DFT results

Formula, Space group, System, Functional, Remark, Result
the gas-phase oxidative addition Ru(CH3)Cp(CO) + SiH2Cl2 → RuH(SiHCl2)(CH3)Cp(CO), -, -, ωB97X-D3(BJ), the bond is only partly broken in the product, S(products) − S(reactants) at 298 K and 1 bar -195.5 J/(mol K); ΔZPE of reaction 13.0 kJ mol⁻¹
Mo, Im-3m, Ni on Mo's site at the top of the slip by 1/2[1-11] on (110), PBEsol on r2SCAN geometries, not checked against measurements, segregation energy at the site closest to the fault plane (negative = bound) -0.777 eV